First-principles data

Tc–Au pair (neutral atoms, isolated), lowest electronic state found, classical scattering by the repulsive part of the potential, by centre-of-mass energy by scalar-relativistic r2SCAN (remark: not checked against measurements) → momentum-transfer cross section (at 100 eV) 5.19 Å², momentum-transfer cross section (at 300 eV) 3.43 Å², momentum-transfer cross section (at 1000 eV) 2.03 Å², momentum-transfer cross section (at 3000 eV) 1.14 Å²
vapor-phase ligand metathesis of Ni(CH2CHCH2)2 with BH3 giving NiH(CH2CHCH2) and BH2CH2CHCH2 by collision-limit rate theory on PW6B95-D3(BJ)//ωB97X-D3(BJ) (remark: not checked against measurements; no saddle was found, and the real rate may be far lower) → log10 of an upper bound on the rate constant in cm³ molecule⁻¹ s⁻¹ (100 °C, high-pressure limit) -23.0, log10 of an upper bound on the rate constant in cm³ molecule⁻¹ s⁻¹ (200 °C, high-pressure limit) -19.5, log10 of an upper bound on the rate constant in cm³ molecule⁻¹ s⁻¹ (300 °C, high-pressure limit) -17.2, log10 of an upper bound on the rate constant in cm³ molecule⁻¹ s⁻¹ (400 °C, high-pressure limit) -15.6
α-Al2O3 (space group R-3c, no. 167), interstitial nitrogen atom, charge 0, spin 1/2, about C1 symmetry, nucleus: O with 4 Al at 1.83 to 2.08 Å, 2.35 Å from the atom with the most spin by DD-PBE0 on HSE06 geometries (remark: the sign means little, as η is near 1) → quadrupole coupling eQVzz/h of ¹⁷O -2.21 MHz
pristine W(110), reaction Hf(MeCp)2Me(OMe) → Hf(MeCp)2(OMe)* + Me* (Hf(MeCp)2Me(OMe) = methoxo(methyl)bis(methylcyclopentadienyl)hafnium) at a full inhibitor layer of acetic acid (bound by AcOH → C2H3O2* + ½ H2; 7.4 per nm²), 1.48 nm² cell, gas at 10 Pa by transition-state theory on optB88-vdW//r2SCAN+rVV10 (remark: not checked against measurements; from a constrained structure, not a true saddle; its electronic state is in doubt; with estimated vibrations) → log10 of the rate constant of the reaction from the adsorbed state in s⁻¹ (250 °C) -56.8
amorphous phase of In-Ga-Zn-O with 5:1:6 cation stoichiometry, In atom (bonded to 5 O; 3.57 Å from the defect) at an O vacancy (charge +2; the missing O was bonded to 1 In and 3 Zn; nearest metals Zn at 2.0 Å, In at 2.3 Å, Zn at 2.4 Å, Zn at 2.5 Å and In at 3.6 Å) by r2SCAN meta-GGA (remark: not checked against measurements; a learned potential made the glass; without the cell's charged background, about 0.2 eV higher per unit of positive charge; with the core hole its sign may differ) → initial-state In 1s binding-energy shift (relative to its element's mean in the defect-free film) 0.23 eV, initial-state In 1s binding-energy shift (relative to the same atom without the defect) 0.24 eV
β-Si3N4(0001) (6.0 OH/nm², 6.0 NH/nm²), ordered monolayer of the silanetriol C12H28O3Si (O-H* + R-Si(OH)3 → O-Si(OH)2R* + H2O, R = dodecyl), 2 molecules per nm², 1 per cell by rev-vdW-DF2 (remark: this kind of calculation missed its lab check; such changes were mostly too negative; the silanes aren't cross-linked) → change in work function on coating (the step in the vacuum level, with no band bending) -1.42 eV
amorphous quaternary In-Ga-Sn-O oxide, In:Ga:Sn = 4:1:1 by atom count by DD-PBE0 (remark: a learned potential made the glass; not checked against measurements) → electronic dielectric constant 3.93
pristine Mo(110) surface, reaction Co(C5H5)(CO)* → Co(C5H5)* + CO* (further dissociation; following CoCp(CO)2 → Co(C5H5)(CO)* + CO*; the grafted Co is bonded to three Mo of the surface), 1.12 nm² cell by r2SCAN+rVV10 (remark: not checked against measurements) → reaction energy 0.24 eV, reaction energy (to the product, at the best site found) 0.17 eV
cubic In2O3, indium-site aluminum, on the In site with 6 O neighbours at a mean 2.18 Å, net spin 1 μB at charge +1 and 0 μB at charge 0, in a metastable form at charge +1 by HSE06 hybrid DFT (remark: from an extrapolated curve; such barriers missed their lab check, and real ones can be far lower) → Marcus capture barrier (electron capture at charge +1) 0.46 eV
SiHCl2 adsorbed on Si-terminated tetragonal MoSi2(112) precovered with 4.0 N(CH3)2 per nm², 1.24 nm² cell by RPBE//rev-vdW-DF2 (remark: the same calculation in rev-vdW-DF2 missed its lab check on clean surfaces; an adsorbed state may be short-lived) → change in adsorption energy from the clean surface (positive if weaker) 1.70 eV
model SiOCH: methylated a-SiO2, 2.8 Si-CH3 nm⁻², 1.4 OH nm⁻², reaction OH* + PhCOOH → C7H5O2* + H2O (PhCOOH = benzoic acid), 1.45 nm² cell, gas at 10 Pa by transition-state theory on HSE06-D3(BJ)//r2SCAN+rVV10 (remark: r2SCAN+rVV10 missed its lab check on sticking probabilities; one patch of a glass that a learned potential made; the slab may have a lower form) → log10 of the net rate per site in s⁻¹, ignoring competing reactions (150 °C) -4.5, log10 of the net rate per site in s⁻¹, ignoring competing reactions (250 °C) -3.9, log10 of the net rate per site in s⁻¹, ignoring competing reactions (350 °C) -3.5, log10 of the net rate per site in s⁻¹, ignoring competing reactions (450 °C) -3.2
gaseous tantalum pentachloride (TaCl5), Ta atom (bonded to 5 Cl), isolated molecule by r2SCAN+rVV10 → shortest bond length Ta-Cl 2.27 Å, longest bond length Ta-Cl 2.32 Å
InGaZnO4 (amorphous), Zn atom (bonded to 4 O; 3.62 Å from the defect) at interstitial H (charge -1; as a hydroxyl; nearest metals Ga at 2.3 Å, In at 2.8 Å, In at 2.9 Å, In at 3.2 Å and In at 3.3 Å) by r2SCAN meta-GGA (remark: such values missed their lab check; a learned potential made the glass; it may ionize in a larger cell; metals trap two of the electrons, and in HSE06 such forms are almost never as stable as charge +1) → quadrupole coupling C_Q of ⁶⁷Zn 27.5 MHz, field-gradient asymmetry η 0.55
w-InN, interstitial boron atom by r2SCAN with HSE06 band edges + a hydrogenic model with r2SCAN's band mass (remark: an unsure finite-size correction; a lower state may be missing; this method missed its lab check) → transition level above valence band (+3/+2) 0.63 eV, transition level below conduction band (+3/+2) 0.05 eV, transition level above valence band (+2/+1) 0.66 eV, transition level above valence band (+1/0) 0.67 eV
Br_Si defect in the topmost plane of the Si-terminated (111) surface of CoSi2, Br relaxes off the site by BEEF-vdW on rescaled rev-vdW-DF2 geometries (remark: the same calculation in rev-vdW-DF2 missed its lab check on pure metals; the thin clean slab is slightly more stable with its upper planes slid) → substitution energy (Br taken from gaseous HBr minus ½ H2, Si returned to solid Si) -0.18 eV, segregation energy (from the like site 6.1 Å deep, negative if this site is favored) -3.60 eV
the gas-phase dissociative ionization e⁻ + WF5Cl → WF5 + Cl⁺ + 2 e⁻ by r2SCAN-D4//ωB97X-D3(BJ) (remark: not checked against measurements) → thermochemical threshold energy at 0 K 16.69 eV
CHCHCHCHC adsorbed on the Si-terminated TiSi(210) surface (b < c < a) by rev-vdW-DF2 → shortest bond from adsorbate C to surface Si 1.87 Å, shortest bond from adsorbate C to surface Ti 2.01 Å, longest C-C bond length within the adsorbate 1.44 Å, longest C-H bond length within the adsorbate 1.12 Å
zinc blende AlAs (space group F-43m, no. 216), aluminum-site hafnium by r2SCAN with HSE06 band edges + a polaron self-interaction correction (remark: such peaks were too low in GaN; this method missed its lab check on levels) → emission peak if radiative (hole capture at charge 0) 1.51 eV
β-Ga2O3 (space group C2/m), P on Ga's site, tetrahedral Ga site, charge +2, no free-carrier scattering, 1e20 defects/cm³ by r2SCAN + T-matrix and Boltzmann transport (remark: this method missed its lab check on dopants that give free carriers; the defect's scattering is probably a little low; the longest shear waves are probably too slow) → mean phonon-defect scattering rate from the force-constant change alone (1 THz) 0.39 ns⁻¹
gas-phase reaction SiCl2(OiPr)2 → SiCl(OiPr)2 + Cl by a collision-limit estimate on ωB97M(2)//PBE0-D3(BJ) (remark: not checked against measurements) → log10 of an upper bound on the high-pressure rate constant in s⁻¹ (200 °C) -35.7, log10 of an upper bound on the high-pressure rate constant in s⁻¹ (300 °C) -26.4, log10 of an upper bound on the high-pressure rate constant in s⁻¹ (400 °C) -19.8
monoclinic ZrO2 (space group P21/c), interstitial H, charge +1, no free-carrier scattering, 1e20 defects/cm³, 300 K, relaxation-time approximation by PBEsol (partly with r2SCAN force constants) + T-matrix and Boltzmann transport (remark: the same calculation in r2SCAN missed its lab check on dopants that give free carriers; the defect's scattering is probably a little low; the host's anharmonic force constants fit less well than usual) → phonon frequency (below which 50% of the heat is carried) 2.8 THz, phonon mean free path (below which 50% of the heat is carried) 28 nm
gas-phase reaction CF3CHO → CF3 + HCO by a collision-limit estimate on ωB97M-V//PBE0-D3(BJ) with Lindemann falloff (remark: not checked against measurements) → log10 of an upper bound on the rate constant in s⁻¹ (300 °C, in 100 Pa of N2) -13.9
tetragonal Hf0.5Zr0.5O2:Ce (P42/nmc, Ce at 6.25% of cations), clamped to the polar phase's (111) plane at -2% biaxial strain, in its own lowest orientation, one quasi-random Hf15Zr15Ce2O64 cell by r2SCAN+rVV10 (remark: the tetragonal cell is distorted, and is tetragonal only on average) → mean Born effective charge of Ce 5.41 e, mean Born effective charge of Hf 5.16 e, mean Born effective charge of Zr 5.27 e, mean Born effective charge of O -2.61 e
dichloro(tetramethylethylenediamine)cobalt adsorbed on bare Cu(111), coverage 1.14 per nm², intact by r2SCAN+rVV10 (remark: this method missed its lab check; partly dissociated, with a bond stretched by over 18%; at best metastable, as a reacted form is lower in r2SCAN+rVV10) → adsorption energy (negative if bound) -1.93 eV